* trigonal NiO6RuSr (P312, trigonal): LDA+SOC net moment 0.18 μB per atom